Computed values

Formula & Space group & System & Method & Remark & Formation energy (EF = Eg/2) [eV] \\
\hline
leiteite (ZnAs2O4) & - & N_{O}, Wyckoff 4e, fractional coordinates (0.39, 0.63, 0.08), defect formation energy minimized over allowed chemical potentials & r²SCAN+rVV10 with HSE06 band edges & - & 2.42 \\
Cu2GeS3 & Imm2 & N on S's site, site 2b at 0 0.5 0.26, in the growth that favours it most & r²SCAN with HSE06 band edges & - & 2.19 \\
La4Al2O9 & P21/c, No. 14 & Cl_{O}, Wyckoff 4e, fractional coordinates (0.43, 0, 0.11), defect formation energy minimized over allowed chemical potentials & r²SCAN with HSE06 band edges & further charges may be stable & 0.19 \\
InGaS3 & Cmc21, No. 36 & Ga_{i}, in the growth limit that most favours this defect & r²SCAN+rVV10 with HSE06 band edges & further charges may be stable & 0.75 \\
ordered Mg0.25Cd0.75S & P-43m, No. 215 & Cd_{S}, in the growth limit that most favours this defect & r²SCAN+rVV10 with HSE06 band edges & further charges may be stable & 1.95 \\
AgCoO2 & P63/mmc & Li on Ag's site, site 2a at 0 0 0, in the growth that favours it most & r²SCAN with HSE06 band edges & - & 1.32 \\
Ca4As3 & Pbam & O on As's site, site 4g at 0.14 0.86 0, in the growth that favours it most & r²SCAN+rVV10 with HSE06 band edges & further charges may be stable & 1.97 \\
Ba3InSe4Br & I4/mcm, No. 140 & Se_{Br}, in the growth limit that most favours this defect & r²SCAN+rVV10 with HSE06 band edges & - & -0.21 \\
Ca3ZrSi2O9 & P21/c, No. 14 & P_{Si}, Wyckoff 4e, fractional coordinates (0.4, 0.14, 0.81), defect formation energy minimized over allowed chemical potentials & r²SCAN with HSE06 band edges & further charges may be stable & -0.16 \\
AgBi2Se3Cl & P21/m, No. 11 & Sn_{Bi}, Wyckoff 2e, fractional coordinates (0.19, 0.25, 0.93), defect formation energy minimized over allowed chemical potentials & r²SCAN+rVV10 with HSE06 band edges & - & 0.46 \\
C18H12Lu2O14 & P-1, No. 2 & N_{O}, chemical potentials from equilibrium with the compound's decomposition products, position 2i, (x, y, z) = (0.03, 0.54, 0.62) & r²SCAN+rVV10 with HSE06 band edges & - & 3.19 \\
rock-salt MgS & Fm-3m & V on Mg's site, in the growth that favours it most & r²SCAN with HSE06 band edges & - & 0.29 \\
NaBaP3O9 & P212121, No. 19 & Cl_{O}, 4a site at x = 0.01, y = 0.06, z = 0.93, growth conditions giving the lowest defect formation energy & r²SCAN with HSE06 band edges & - & 1.75 \\
kawazulite (Bi2Te2Se) & - & V_{Te}, in the growth limit that most favours this defect & r²SCAN+rVV10 with HSE06 band edges & further charges may be stable & 0.94 \\
AgCd2GaSe4 & I-42m, No. 121 & Ga_{Cd}, in the growth limit that most favours this defect & r²SCAN+rVV10 with HSE06 band edges & - & 0.17 \\
ZrSnS3 & Pnma, No. 62 & Sn_{Zr}, in the growth limit that most favours this defect & r²SCAN+rVV10 with HSE06 band edges & - & 0.33 \\
BaNiO2 & Cmcm, No. 63 & V_{Ni}, in the growth limit that most favours this defect & r²SCAN with HSE06 band edges & further charges may be stable & -0.02 \\
chalcopyrite BeSiAs2 & I-42d & As vacancy, in the growth that favours it most & r²SCAN with HSE06 band edges & - & 2.79 \\
chalcopyrite ZnGeAs2 & - & V_{Zn}, in the growth limit that most favours this defect & r²SCAN with HSE06 band edges & - & 1.16 \\
K8At5Br3 & R-3m, No. 166 & Li_{i}, in the growth limit that most favours this defect & r²SCAN+rVV10 with HSE06 band edges & - & -0.78 \\
Al5C3N & P63mc, No. 186 & C_{Al}, 2b site (1/3, 2/3, 0.08), under the growth conditions most favorable for the defect & r²SCAN with HSE06 band edges & further charges may be stable & 2.66 \\
HgGa4Sb4Te & R3m & Te vacancy, in the growth that favours it most & r²SCAN+rVV10 with HSE06 band edges & - & 0.98 \\
Sr2ZnWO6 & P21/c & Zn on Sr's site, in the growth that favours it most & r²SCAN with HSE06 band edges & further charges may be stable; The perfect crystal gains by a distortion that a defect or a carrier set off in another calculation, so it is probably unstable at 0 K, and these numbers are for the undistorted form & 1.76 \\
ekanite (Ca2ThSi8O20) & - & H_{i}, in the growth limit that most favours this defect & r²SCAN with HSE06 band edges & - & 1.21 \\